Computed values

crystal, space group, case, functional, remark, E_form [eV per atom], expt.
Ru2Co5, "R-3m, rhombohedral", -, r2SCAN+rVV10, doubtful: it includes the strain energy of another functional's geometry, 0.1, -
LuGaAl2O6, P4/mmm, -, r2SCAN, -, -2.5, -
MoPt3, R-3m, -, r2SCAN, -, -0.2, -
InSb, Pmna, -, SevenNet-0 (machine-learned potential), -, 0.1, "InSb (cubic, F-43m): formation enthalpy -30.5 kJ/mol (298 K)"
B8AsP3Sb4, "C2, monoclinic", -, PBEsol, -, 0.1, -
Fe7Pt, I4/mmm, -, PBEsol, -, 0.0, -
Mg3HgAu2, P4/mmm, -, r2SCAN, -, -0.5, -
Ti2GaAl3, "R-3m, rhombohedral", -, PET-MAD-S 1.6 (machine-learned potential), -, -0.4, -
Cd2Zn3STe4, "R3m, rhombohedral", -, LDA, doubtful: it includes the strain energy of another functional's geometry, -0.3, -
KBe4As3, "P4/mmm, tetragonal", -, HSE06, -, -0.3, -
Ti2MnPt2CuMg2, "P-4m2, tetragonal", -, HSE06, -, -0.4, -
RuCo4Ga3, "P4/mmm, tetragonal", -, PBEsol, -, -0.2, -
In4NPAs2, P-4m2, -, MACE-MPA-0 (machine-learned potential), -, -0.1, -
Hf3Ga5, "Pmmm, orthorhombic", -, AM05, doubtful: it includes the strain energy of another functional's geometry, -0.5, -
La4PSe3, "I4/mmm, tetragonal", -, r2SCAN, -, -2.2, -
HfCr2AlC2, P63/mmc, -, AM05, doubtful: it includes the strain energy of another functional's geometry, -0.3, -
MnCo3Pd2Ni2, P-4m2, -, PET-OMat-S (machine-learned potential), -, 0.0, -
RbAsCl4, "C2, monoclinic", -, SevenNet-l3i5 (machine-learned potential), doubtful: it relaxed to a cell whose proportions differ from the given one's by over 8%, -1.2, -
AuCuIn, "P-6m2, hexagonal", -, PBEsol, -, 0.0, -
MgZnW2O8, "P2, monoclinic", -, rSCAN, -, -2.4, -
LaTaO4, Cmc21, -, PBEsol, -, -3.3, -
Hf4Cu3, "I4/mmm, tetragonal", -, PET-OMAD-S (machine-learned potential), -, -0.2, -
C5H7Br2N5, "Pnma, orthorhombic", -, r2SCAN+D3(BJ)+SOC, -, -0.3, -
CaS2C2O6Br6, "R-3, rhombohedral", -, PBEsol+D3(BJ), doubtful: it includes the strain energy of another functional's geometry, -1.1, -
Pd7Al3, C2/m, -, PET-OMat-S (machine-learned potential), -, -0.8, -
TaV2C2, Cmc21, -, SevenNet-l3i5 (machine-learned potential), -, -0.5, -
Nb2CoAl4, Cm, spins ferromagnetic, PBEsol, -, -0.2, -
C8H6BrN, "P-1, triclinic", -, SOGGA11, doubtful: it includes the strain energy of another functional's geometry, 0.1, -
Au3SbO4, P-43n, -, LDA, doubtful: it includes the strain energy of another functional's geometry, -0.2, -
W5Rh, "P4/mmm, tetragonal", -, r2SCAN, -, 0.2, -
Sr2ZnO2Cl2, C2/m, -, rev-vdW-DF2, -, -2.5, -
Y2AgGe6, Amm2, -, r2SCAN, -, -0.3, -